Computed values

crystal, system, theory, shortest Cu–Cu bond length [angstrom], longest Cu–Cu bond [angstrom], d_min(Cu_surf–C_ads) [angstrom], d_max(Cu–C) to the adsorbate [angstrom]
bare Cu(111), "surface Cu atom (bonded to 9 Cu, and to 2 C of the adsorbate; level with the adsorbate-free surface's top heavy atom) beside intact adsorbed hexafluorobutadiene, coverage 1.14 per nm²", r2SCAN+rVV10, 2.47, 2.57, 2.42, 2.44